Computed values

Li2MgGa (F-43m, #216); DFT (PBE); calculated density 2.57 g/cc; decomposition energy (negative if stable) -13 meV/atom; cohesive energy per atom 2.08 eV/atom; density of states at the Fermi level 0.29 per eV per atom
Ni2PdAl2 (I4/mmm, #139); r2SCAN meta-GGA; calculated density 7.43 g/cc; decomposition energy (negative if stable) 44 meV/atom; cohesive energy per atom 4.75 eV/atom; density of states at the Fermi level 0.39 per eV per atom